First-principles data

ZrPt5Al (space group P4/mmm) by PBEsol → ΔE_f -0.9 eV per atom
Mn5Co6Al (space group Cmmm, No. 65) by r2SCAN → ΔE_f -0.2 eV per atom
Cs3Cu2Cl5 (space group Pnma) by r2SCAN+rVV10 → ΔE_f -1.7 eV per atom
ordered Hg0.5Cd0.5Al2Te4 (space group C2, No. 5) by r2SCAN+rVV10 → ΔE_f -0.5 eV per atom
NaMn7Ir6As (space group P4/nmm, No. 129) by r2SCAN → ΔE_f -0.4 eV per atom
LiTcP (space group P4/nmm, No. 129) by r2SCAN → ΔE_f -0.6 eV per atom
Sn2(BF4)F3 (space group P3m1, No. 156), ISPIN = 1 by r2SCAN+rVV10 → ΔE_f -2.7 eV per atom
Hf8ON2 (space group C2/m, No. 12) by r2SCAN → ΔE_f -1.3 eV per atom
NaMgAl6Te10 (space group P1, No. 1) by r2SCAN+rVV10 → ΔE_f -0.6 eV per atom
BaLu4Sn4Se (space group Pmmn, No. 59) by r2SCAN+rVV10 → ΔE_f -1.0 eV per atom
SnSiO3 (space group P21/c) by HSE06 → ΔE_f -2.2 eV per atom
Sm3AlO6 (space group P2_1/c, No. 14) by r2SCAN+rVV10 → ΔE_f -3.6 eV per atom
Ti2Pd2In (space group P4/mbm, No. 127) by PBEsol → ΔE_f -0.5 eV per atom
TlBiMoO5 (space group P-1, No. 2) by r2SCAN → ΔE_f -1.6 eV per atom
delta-oxovanadium(V) phosphate by r2SCAN → ΔE_f -2.4 eV per atom [observed: VO(PO4) (phase not stated): formation enthalpy = -1658.5 kJ/mol (298 K)]
gallium monosulfide (space group R3m, No. 160) by r2SCAN → ΔE_f -0.8 eV per atom [observed: GaS (P63/mmc): formation enthalpy = -196 kJ/mol]
ZrGe2 (space group Fddd) by r2SCAN → ΔE_f -0.5 eV per atom
HgInAsSe (space group R3m) by r2SCAN+rVV10 → ΔE_f -0.3 eV per atom
HfTi5C3 (space group C2/m, No. 12) by r2SCAN → ΔE_f -0.7 eV per atom
Ti5AlGeSi8 (space group P-1, No. 2) by r2SCAN → ΔE_f -0.5 eV per atom
Sr5NiPd2Zn2 (space group Cmc2_1, No. 36) by r2SCAN → ΔE_f -0.4 eV per atom
Zr4Ni3Ge (space group Pm, No. 6) by PBEsol → ΔE_f -0.5 eV per atom
ReOsB3 (space group Pnnm, No. 58) by r2SCAN → ΔE_f -0.4 eV per atom
La2Th3CN4 (space group R-3m, No. 166) by r2SCAN → ΔE_f -1.4 eV per atom